Relaxed structures from a DFT study of interstitial O near the interface of amorphous HfO2 on amorphous Al2O3

They can include metastable forms and reference structures, such as a clean host or a free molecule. Learned potentials proposed many of the starting structures, and made any amorphous part.

A periodic cell (Al52Hf40O159, charge +1, net moment 1 μB), relaxed in r2SCAN:
251
Lattice="11 0 0 0 11 0 0 0 23.3476" pbc="T T T"
Al 3.306 7.061 0.139
O 0.784 4.456 0.168
Hf 0.064 6.487 0.28
Hf 1.22 9.431 0.32
Hf 4.705 2.227 0.501
O 9.679 3.031 0.53
O 2.462 0.077 0.593
O 3.783 5.359 0.557
O 7.162 7.225 0.588
Hf 8.152 1.827 0.829
Hf 8.083 8.9 1.09
Hf 4.517 9.93 1.087
O 1.751 7.533 1.206
O 10.052 8.167 1.152
O 4.446 7.73 1.433
O 8.591 10.958 1.443
O 7.469 4.922 1.59
O 1.03 1.889 1.67
O 6.332 9.755 1.836
Hf 5.354 5.747 1.925
O 4.417 1.054 2.048
O 5.056 3.675 1.99
O 10.191 5.57 2.005
Hf 0.093 3.703 2.173
O 0.886 9.815 2.33
O 7.035 1.716 2.611
Hf 2.334 0.665 2.789
O 3.441 9.867 2.766
O 1.648 4.379 3.067
Hf 2.874 7.931 3.158
Hf 10.643 8.343 3.157
O 8.46 9.015 3.173
Hf 8.447 5.22 3.34
O 3.891 6.211 3.384
Hf 7.387 10.856 3.388
O 9.55 3.431 3.539
O 6.605 6.419 3.493
Hf 5.283 2.565 3.708
O 1.127 7.165 3.734
O 3.454 1.798 4.144
O 9.409 6.928 4.168
O 7.095 3.929 4.343
O 1.232 0.821 4.447
O 8.96 0.531 4.489
O 4.523 4.171 4.635
Hf 2.61 5.073 4.649
Hf 7.461 7.894 4.739
O 6.349 9.711 4.725
O 10.755 9.142 4.989
Hf 8.39 2.481 5.072
O 3.18 8.403 5.056
O 6.455 1.511 5.162
Hf 10.747 0.086 5.505
O 1.866 3.453 5.58
Hf 5.721 5.512 5.656
O 7.747 6.013 5.749
O 5.743 7.539 5.856
Hf 4.633 9.245 6.038
O 4.166 0.219 6.059
Hf 2.617 1.588 6.12
O 10.059 5.061 6.118
O 1.346 6.014 6.057
Hf 10.548 7.15 6.076
O 10.269 2.057 6.198
O 8.566 8.579 6.222
O 3.827 5.746 6.544
O 1.405 10.995 6.836
O 8.09 3.158 6.917
O 4.309 2.775 6.97
Hf 0.625 4.109 7.037
Hf 5.631 1.207 7.197
O 0.917 8.184 7.314
O 9.887 10.598 7.417
O 7.71 0.805 7.523
O 6.287 4.987 7.535
Hf 8.425 5.096 7.491
Hf 7.913 9.814 7.579
Hf 2.561 6.933 7.665
O 5.87 10.086 7.671
O 1.585 2.408 7.846
O 9.601 6.905 7.85
O 3.707 8.671 7.862
Hf 9.403 1.785 8.099
O 10.05 3.799 8.422
O 1.488 5.323 8.415
Hf 0.63 9.909 8.364
O 3.85 0.768 8.628
Hf 4.818 4.041 8.566
O 5.961 2.378 8.894
O 4.093 5.899 9.296
O 10.966 0.807 9.368
O 8.378 9.232 9.369
Hf 4.279 9.923 9.427
O 8.359 5.484 9.539
Hf 2.206 1.635 9.604
O 3.165 3.5 9.701
O 2.11 10.337 9.739
O 2.2 7.309 9.923
Hf 9.407 7.331 9.859
O 10.972 8.681 9.919
O 8.83 2.191 10.003
O 5.789 8.459 10.016
Hf 2.166 5.236 10.306
O 5.869 10.964 10.377
Hf 9.56 4.063 10.524
O 0.741 3.814 10.552
Hf 5.597 1.92 10.847
O 5.602 4.002 10.779
Hf 4.537 7.13 10.857
O 10.5 6.066 11.012
Hf 7.237 9.616 11.063
O 3.728 1.447 11.227
O 3.631 8.95 11.225
Hf 10.174 0.847 11.284
Hf 1.515 8.893 11.334
O 8.361 7.879 11.499
O 1.273 1.462 11.564
O 8.236 0.278 11.768
O 3.199 5.979 12.013
O 6.127 6.502 12.028
O 10.148 2.694 12.128
O 8.237 4.45 12.056
Al 6.5 4.757 12.05
O 10.971 10.127 12.092
Al 0.85 3.188 12.207
Al 2.724 1.236 12.696
O 6.459 2.089 12.68
Al 10.72 6.308 12.763
O 1.099 7.478 12.82
Al 7.463 7.343 12.972
O 6.799 9.107 12.996
O 0.615 4.803 13.081
O 2.129 10.466 13.196
Al 8.113 1.34 13.323
O 2.26 2.969 13.287
O 9.048 6.364 13.576
Al 2.724 6.672 13.609
O 4.184 0.72 13.718
O 9.79 0.713 13.705
Al 0.33 10.675 13.841
O 6.562 4.606 13.852
Al 8.352 4.557 13.969
O 3.539 8.237 14.001
Al 5.62 1.581 14.179
O 8.625 2.824 14.297
Al 3.553 10.046 14.275
O 7 0.497 14.524
O 4.348 5.9 14.496
Al 1.522 4.18 14.607
O 6.735 7.319 14.746
Al 6.826 9.732 14.659
O 0.889 1.258 14.752
Al 10.225 2.139 14.882
Al 4.887 7.559 15.014
Al 5.358 4.633 15.118
O 1.911 5.941 15.051
O 10.855 9.667 15.224
O 10.86 3.829 15.339
O 5.172 9.539 15.314
O 5.231 2.824 15.386
O 8.235 9.189 15.586
Al 2.261 1.449 15.819
O 2.496 3.324 15.847
O 8.434 5.215 15.794
O 3.032 10.802 15.821
Al 8.22 7.309 15.858
O 9.993 7.1 16.205
O 9.692 1.228 16.312
Al 9.345 10.429 16.306
Al 10.268 5.206 16.415
Al 0.071 8.474 16.515
O 4.285 7.397 16.686
Al 2.312 6.359 16.783
O 5.848 4.915 16.87
Al 4.367 10.327 16.999
Al 5.517 2.426 17.14
O 1.657 8.016 17.21
O 5.279 0.761 17.341
O 7.259 2.875 17.345
Al 7.632 4.688 17.32
O 0.756 5.569 17.324
O 2.33 1.692 17.517
Al 8.525 1.67 17.525
O 7.372 7.17 17.473
O 10.309 9.685 17.631
O 8.009 10.998 17.561
Al 2.495 3.517 17.655
Al 5.623 7.622 17.805
O 9.629 4.411 17.942
O 3.202 5.241 17.855
O 5.531 9.347 18.044
O 4.361 3.182 18.351
Al 4.887 4.983 18.428
O 3.023 10.191 18.382
Al 6.907 10.255 18.672
Al 2.144 8.725 18.769
Al 2.371 0.722 18.912
O 1.209 3.628 18.908
Al 0.161 5.111 18.993
O 9.117 2.05 19.109
O 7.645 5.133 19.072
O 5.319 6.572 19.164
Al 8.062 6.979 19.238
Al 10.616 10.389 19.222
O 0.666 0.782 19.387
O 9.786 6.839 19.513
O 7.748 8.886 19.459
Al 8.843 3.829 19.575
O 0.668 9.047 19.702
O 1.142 6.261 19.98
O 3.063 7.916 20.012
O 6.719 0.426 20.082
O 2.713 1.95 20.12
Al 0.907 2.437 20.185
O 5.35 4.389 20.236
Al 3.967 3.15 20.312
O 9.445 10.795 20.441
Al 8.284 1.289 20.527
O 10.346 4.1 20.536
Al 0.044 7.572 20.477
O 7.845 3.04 20.849
Al 2.703 6.243 20.8
Al 5.796 6.038 20.935
O 7.285 7.01 20.944
O 3.602 10.53 20.994
O 2.98 4.454 21.115
Al 7.302 8.739 21.156
Al 5.399 0.317 21.34
Al 4.06 8.64 21.291
O 5.667 9.4 21.345
O 5.056 2.167 21.368
O 2.397 10.841 21.495
Al 6.373 3.45 21.625
O 4.388 6.873 21.731
O 0.518 2.368 21.931
O 0.131 8.058 22.194
Al 9.534 10.656 22.197
O 8.45 1.028 22.316
O 6.467 5.068 22.346
Al 10.401 3.815 22.384
O 8.378 9.317 22.435
O 1.986 6.29 22.453
O 9.472 5.485 22.708
Al 2.532 4.488 22.907
O 3.231 8.837 22.903
O 0.081 10.93 22.953
O 5.226 0.314 23.091
O 2.864 2.721 23.221
Al 1.386 1.466 23.273
O 6.592 2.696 23.28
Al 7.801 5.678 23.341

A periodic cell (Al52Hf40O159, charge -1, net moment 1 μB), relaxed in r2SCAN:
251
Lattice="11 0 0 0 11 0 0 0 23.3476" pbc="T T T"
Al 0.944 1.097 0.028
Al 7.552 5.451 0.144
O 0.762 4.736 0.156
O 5.53 8.513 0.19
Hf 4.859 2.294 0.382
Hf 10.537 6.602 0.438
O 9.752 2.978 0.61
O 3.943 5.855 0.647
O 2.237 10.928 0.594
Hf 8.186 1.749 0.827
O 6.64 6.856 1.008
Hf 7.433 8.912 1.124
Hf 4.322 10.168 1.086
O 9.18 7.832 1.296
O 3.152 8.431 1.252
O 8.345 10.824 1.423
O 0.683 8.072 1.458
O 1.002 1.938 1.605
O 4.139 1.192 1.835
O 7.465 4.841 1.796
O 5.051 3.686 1.9
O 10.118 5.511 2.147
Hf 0.074 3.731 2.226
Hf 5.181 5.653 2.264
O 5.979 9.927 2.273
O 6.889 1.727 2.505
Hf 2.291 0.826 2.866
O 1.67 4.464 3.042
Hf 10.36 8.576 3.062
O 3.388 10.163 3.054
O 8.202 9.097 3.24
O 0.691 10.221 3.197
O 3.634 6.664 3.263
Hf 2.499 8.357 3.296
Hf 8.448 5.254 3.519
Hf 7.25 10.943 3.547
O 9.543 3.415 3.582
Hf 5.38 2.696 3.683
O 6.545 6.457 3.655
O 0.851 7.376 3.939
O 9.314 7.047 4.135
O 3.624 1.928 4.163
O 4.59 4.576 4.215
O 9.023 0.606 4.363
O 7.056 3.903 4.437
O 1.285 1.363 4.52
Hf 2.595 5.327 4.576
Hf 7.469 7.946 4.839
O 6.511 1.477 5.044
Hf 8.469 2.473 5.112
O 10.438 9.15 5.077
Hf 10.886 0.103 5.244
O 3.121 8.503 5.2
O 6.582 9.832 5.196
O 2.073 3.662 5.599
Hf 5.741 5.566 5.688
O 7.785 5.973 5.713
O 10.087 5.025 5.94
Hf 10.604 7.241 5.935
O 5.726 7.576 5.905
O 4.204 0.289 6.083
Hf 2.674 1.716 6.083
O 10.294 2.053 6.143
O 1.357 6.088 6.054
Hf 4.637 9.306 6.136
O 3.835 5.826 6.461
O 8.539 8.336 6.454
O 1.448 0.015 6.665
O 4.518 2.93 6.857
O 8.125 3.194 6.941
Hf 0.673 4.19 6.96
Hf 5.685 1.264 7.178
O 0.969 8.269 7.243
O 9.905 10.639 7.324
O 7.752 0.862 7.361
Hf 8.522 5.121 7.452
Hf 7.917 9.854 7.476
O 6.357 5.099 7.579
Hf 2.566 7.004 7.629
O 1.635 2.453 7.777
O 9.859 6.755 7.837
O 5.864 10.182 7.802
O 3.743 8.716 7.912
Hf 9.468 1.778 8.028
Hf 0.661 9.994 8.25
O 10.135 3.815 8.363
O 1.567 5.348 8.364
O 3.89 0.879 8.627
Hf 4.946 4.093 8.599
O 6.033 2.379 8.899
O 0.027 0.856 9.308
O 4.16 5.943 9.289
O 8.391 9.24 9.277
Hf 4.312 10.011 9.446
O 8.413 5.498 9.5
Hf 2.219 1.715 9.59
O 3.24 3.545 9.63
O 2.14 10.396 9.68
Hf 9.494 7.342 9.768
O 0.009 8.742 9.825
O 8.887 2.199 9.935
O 2.214 7.331 9.879
O 5.813 8.502 10.023
Hf 2.215 5.258 10.255
O 0.846 3.775 10.511
Hf 9.614 4.064 10.463
O 5.881 10.984 10.465
O 5.658 4.03 10.747
Hf 5.6 1.936 10.842
Hf 4.569 7.173 10.847
O 10.587 6.06 10.942
Hf 7.308 9.609 11.01
Hf 10.224 0.859 11.242
O 3.717 1.521 11.217
O 3.631 8.984 11.202
Hf 1.524 8.906 11.271
O 8.434 7.871 11.431
O 1.298 1.453 11.563
O 8.297 0.283 11.716
O 8.295 4.457 11.998
Al 6.566 4.785 12.011
O 3.231 5.974 11.966
O 6.179 6.524 11.983
O 10.186 2.718 12.054
O 0 10.122 12.056
Al 0.892 3.189 12.197
O 6.511 2.09 12.637
Al 2.755 1.216 12.706
Al 10.772 6.286 12.71
O 1.133 7.469 12.773
Al 7.54 7.344 12.924
O 6.909 9.1 12.958
O 0.658 4.785 13.068
O 2.137 10.482 13.204
Al 8.162 1.338 13.274
O 2.259 2.917 13.331
O 9.105 6.346 13.522
O 4.276 0.636 13.602
O 9.862 0.753 13.631
Al 2.753 6.624 13.583
O 6.627 4.622 13.801
Al 0.353 10.679 13.835
Al 8.41 4.552 13.939
O 3.55 8.208 13.948
Al 5.665 1.532 14.12
O 8.666 2.816 14.248
Al 3.593 10.027 14.239
O 4.399 5.874 14.421
O 7.059 0.467 14.462
Al 6.86 9.705 14.632
Al 1.551 4.1 14.66
O 6.779 7.306 14.698
O 0.879 1.206 14.872
Al 10.242 2.121 14.896
O 1.973 5.859 15.036
Al 4.911 7.54 14.961
Al 5.422 4.622 15.076
O 5.199 9.478 15.245
O 10.816 9.647 15.176
O 5.293 2.805 15.281
O 10.86 3.819 15.333
O 8.236 9.174 15.615
O 8.466 5.186 15.778
O 3.085 10.815 15.763
Al 8.217 7.293 15.857
Al 2.205 1.365 16.02
O 2.431 3.207 15.953
O 9.983 7.096 16.182
O 9.646 1.202 16.288
Al 9.345 10.406 16.348
Al 10.274 5.192 16.425
Al 0.068 8.464 16.456
O 4.273 7.349 16.62
O 5.889 4.934 16.804
Al 2.345 6.305 16.773
Al 5.569 2.345 17.029
Al 4.342 10.3 17.006
O 1.644 7.979 17.091
O 5.385 0.668 17.197
O 7.303 2.832 17.305
Al 7.626 4.649 17.299
O 0.748 5.607 17.318
O 7.374 7.124 17.45
Al 8.539 1.623 17.562
O 10.428 9.729 17.631
O 8.057 10.94 17.612
O 2.435 1.582 17.73
Al 2.61 3.4 17.775
Al 5.602 7.553 17.754
O 3.186 5.198 17.879
O 9.651 4.395 17.956
O 5.528 9.286 18.032
O 4.457 3.14 18.096
O 2.932 10.162 18.219
Al 4.862 4.852 18.414
Al 2.055 8.744 18.619
Al 6.906 10.21 18.705
O 1.171 3.608 18.887
Al 0.234 5.135 18.982
O 9.241 1.994 19.116
O 7.621 5.039 19.074
O 5.364 6.465 19.078
Al 8.017 6.915 19.215
Al 2.671 0.695 19.256
Al 10.716 10.434 19.266
O 7.789 8.818 19.44
O 9.747 6.732 19.453
O 0.848 0.723 19.631
Al 8.916 3.798 19.569
O 0.667 9.008 19.732
O 3.11 8.003 19.779
O 6.808 0.513 20.017
O 1.124 6.35 20.019
O 2.687 2.226 20.314
Al 0.896 2.468 20.251
O 5.13 4.344 20.291
Al 10.916 7.552 20.431
O 3.85 10.924 20.398
Al 8.375 1.237 20.54
O 9.469 10.685 20.466
O 10.405 4.033 20.622
Al 4.043 9.153 20.745
O 7.896 2.993 20.807
Al 5.737 6.01 20.846
Al 2.696 6.567 20.847
O 7.252 6.944 20.914
O 5.719 9.498 21.024
Al 3.704 3.366 21.109
Al 7.22 8.668 21.111
Al 5.388 0.376 21.198
O 2.758 4.862 21.288
O 5.104 2.209 21.485
Al 6.411 3.443 21.511
O 4.426 6.964 21.53
O 0.526 2.283 22.074
O 10.795 7.989 22.154
Al 9.428 10.409 22.223
O 8.566 0.958 22.337
O 6.366 5.026 22.286
O 3.31 9.175 22.34
Al 10.467 3.809 22.469
O 8.136 9.226 22.506
O 2.124 6.942 22.616
O 9.216 5.366 22.829
O 5.303 0.312 23.029
O 3.328 3.316 23.006
O 0.007 10.595 22.965
Al 2.565 5.017 23.083
Al 3.958 7.509 23.186
Hf 1.475 9.036 23.223
O 6.789 2.773 23.251

A periodic cell (Al52Hf40O159), relaxed in r2SCAN:
251
Lattice="11 0 0 0 11 0 0 0 23.3476" pbc="T T T"
Al 0.942 1.096 0.005
Al 7.562 5.497 0.103
O 5.819 8.053 0.076
O 0.767 4.738 0.156
Hf 4.88 2.292 0.395
Hf 10.579 6.6 0.448
O 9.733 3.021 0.59
O 3.938 5.795 0.649
O 2.211 10.897 0.557
Hf 8.184 1.787 0.798
O 6.51 7.02 0.912
Hf 7.58 9.018 1.099
Hf 4.258 10.225 1.082
O 9.22 7.841 1.306
O 3.31 8.375 1.289
O 0.739 8.138 1.442
O 8.412 10.865 1.399
O 0.973 1.93 1.587
O 4.05 1.186 1.792
O 7.392 5.009 1.771
O 5.04 3.659 1.928
O 10.108 5.516 2.142
O 5.998 9.889 2.108
Hf 0.053 3.729 2.234
Hf 5.144 5.615 2.309
O 6.814 1.705 2.447
Hf 2.232 0.838 2.888
O 3.344 10.175 3.034
O 1.646 4.45 3.054
Hf 10.382 8.596 3.087
O 8.22 9.14 3.222
O 0.637 10.276 3.209
O 3.607 6.629 3.277
Hf 2.516 8.334 3.276
Hf 8.419 5.284 3.511
Hf 7.214 10.953 3.518
O 9.509 3.428 3.568
O 6.502 6.48 3.646
Hf 5.364 2.695 3.721
O 0.847 7.372 3.896
O 9.286 7.069 4.136
O 3.601 1.921 4.156
O 4.577 4.576 4.229
O 8.973 0.603 4.371
O 7.047 3.911 4.413
O 1.251 1.39 4.541
Hf 2.565 5.326 4.599
Hf 7.411 7.974 4.808
O 6.508 1.474 5.038
O 6.364 9.799 4.962
Hf 8.453 2.482 5.12
O 10.452 9.145 5.098
O 3.091 8.497 5.179
Hf 10.858 0.114 5.262
O 2.061 3.666 5.616
Hf 5.716 5.589 5.715
O 7.762 5.997 5.708
O 5.707 7.585 5.939
O 10.069 5.043 5.97
Hf 10.58 7.242 5.954
O 4.182 0.305 6.09
Hf 2.656 1.718 6.098
O 10.269 2.058 6.146
O 1.327 6.1 6.056
Hf 4.601 9.318 6.104
O 8.443 8.449 6.405
O 3.804 5.837 6.461
O 1.433 0.013 6.663
O 4.518 2.939 6.857
O 8.103 3.207 6.942
Hf 0.659 4.191 6.979
Hf 5.669 1.266 7.195
O 0.949 8.266 7.257
O 9.904 10.653 7.347
O 7.741 0.869 7.378
Hf 8.496 5.137 7.462
O 6.342 5.114 7.591
Hf 2.549 7.016 7.647
Hf 7.929 9.873 7.578
O 1.62 2.45 7.787
O 9.766 6.837 7.82
O 5.87 10.169 7.751
O 3.722 8.725 7.909
Hf 9.459 1.791 8.045
Hf 0.662 9.999 8.267
O 10.118 3.822 8.372
O 1.538 5.359 8.374
O 3.895 0.876 8.624
Hf 4.942 4.09 8.62
O 6.03 2.381 8.907
O 0.025 0.861 9.321
O 4.155 5.941 9.295
O 8.431 9.264 9.35
Hf 4.311 10.002 9.439
O 8.422 5.502 9.512
Hf 2.217 1.713 9.604
O 3.23 3.549 9.626
O 2.144 10.403 9.686
Hf 9.494 7.342 9.801
O 0.019 8.736 9.836
O 2.212 7.33 9.879
O 8.88 2.198 9.95
O 5.824 8.5 10.019
Hf 2.21 5.26 10.264
O 5.899 10.982 10.434
O 0.846 3.767 10.516
Hf 9.613 4.06 10.481
O 5.654 4.021 10.759
Hf 5.614 1.926 10.851
Hf 4.58 7.168 10.85
O 10.593 6.055 10.957
Hf 7.299 9.611 11.049
O 3.727 1.52 11.214
O 3.641 8.982 11.194
Hf 10.227 0.852 11.257
Hf 1.532 8.902 11.281
O 8.432 7.866 11.453
O 1.306 1.447 11.573
O 8.298 0.278 11.739
O 8.292 4.452 12.012
Al 6.56 4.771 12.03
O 3.234 5.977 11.964
O 6.18 6.513 11.995
O 10.195 2.714 12.068
O 0.011 10.119 12.064
Al 0.903 3.185 12.204
O 6.525 2.084 12.647
Al 2.767 1.208 12.71
Al 10.779 6.282 12.727
O 1.14 7.468 12.781
Al 7.54 7.33 12.938
O 6.896 9.09 12.979
O 0.676 4.783 13.07
O 2.152 10.47 13.214
Al 8.174 1.331 13.295
O 2.278 2.916 13.333
O 9.108 6.338 13.536
O 4.3 0.615 13.581
O 9.876 0.745 13.642
Al 2.758 6.618 13.585
O 6.622 4.591 13.819
Al 0.37 10.673 13.841
O 3.573 8.199 13.944
Al 8.409 4.54 13.953
Al 5.675 1.519 14.118
Al 3.615 10.02 14.243
O 8.678 2.807 14.263
O 4.402 5.846 14.418
O 7.066 0.459 14.481
Al 1.565 4.103 14.664
O 6.784 7.291 14.703
Al 6.867 9.695 14.651
O 0.905 1.203 14.863
Al 10.266 2.12 14.893
O 1.981 5.862 15.042
Al 4.919 7.511 14.958
Al 5.409 4.584 15.088
O 10.835 9.64 15.18
O 5.297 2.752 15.319
O 10.875 3.817 15.333
O 5.209 9.469 15.274
O 8.252 9.165 15.618
O 8.474 5.179 15.782
Al 8.232 7.282 15.849
O 3.138 10.847 15.766
Al 2.219 1.373 16.021
O 2.445 3.21 15.959
O 9.997 7.086 16.183
O 9.698 1.203 16.293
Al 9.367 10.405 16.342
Al 10.289 5.191 16.427
Al 0.082 8.452 16.458
O 4.26 7.315 16.611
O 5.884 4.926 16.804
Al 2.368 6.301 16.779
Al 4.346 10.284 17.022
Al 5.596 2.298 17.068
O 1.653 7.97 17.11
O 5.451 0.611 17.344
O 7.32 2.83 17.309
Al 7.621 4.655 17.295
O 0.768 5.594 17.32
O 7.368 7.114 17.432
Al 8.583 1.642 17.55
O 10.44 9.717 17.629
O 8.083 10.964 17.591
O 2.456 1.575 17.735
Al 5.596 7.528 17.737
Al 2.622 3.392 17.779
O 3.192 5.182 17.898
O 9.667 4.406 17.966
O 5.492 9.247 18.046
O 4.474 3.12 18.104
O 2.929 10.157 18.219
Al 4.871 4.835 18.412
Al 2.052 8.744 18.636
Al 6.848 10.276 18.621
O 1.183 3.591 18.9
Al 0.244 5.114 18.977
O 9.254 2.018 19.116
O 7.617 5.054 19.066
O 5.352 6.455 19.069
Al 8.016 6.95 19.186
Al 10.717 10.431 19.249
Al 2.686 0.674 19.258
O 9.737 6.774 19.439
O 7.746 8.863 19.387
O 0.859 0.708 19.626
Al 8.911 3.82 19.566
O 3.088 8.019 19.824
O 0.664 9.014 19.751
O 6.79 0.509 20.016
O 1.118 6.339 20.018
Al 0.911 2.439 20.243
O 2.701 2.196 20.323
O 5.128 4.34 20.3
Al 10.914 7.548 20.426
O 9.458 10.713 20.426
O 3.852 10.888 20.423
Al 8.355 1.255 20.508
O 10.39 4.071 20.623
O 7.878 3.006 20.789
Al 5.75 6.027 20.818
Al 2.691 6.538 20.834
Al 4.076 9.123 20.783
O 7.26 6.974 20.885
Al 3.708 3.347 21.11
Al 7.253 8.701 21.068
O 5.734 9.492 21.132
Al 5.395 0.368 21.212
O 2.742 4.836 21.303
O 5.114 2.204 21.504
Al 6.402 3.466 21.502
O 4.406 6.931 21.51
O 0.521 2.292 22.062
O 10.823 7.973 22.158
Al 9.45 10.457 22.169
O 8.566 0.989 22.317
O 6.376 5.066 22.266
Al 10.475 3.824 22.447
O 3.445 9.155 22.442
O 8.196 9.249 22.466
O 2.137 6.957 22.62
O 9.229 5.422 22.828
O 0.024 10.594 22.904
O 3.328 3.276 23.011
O 5.338 0.308 23.052
Al 2.568 4.954 23.092
O 6.797 2.832 23.248
Al 3.927 7.426 23.18
Hf 1.482 9.028 23.174
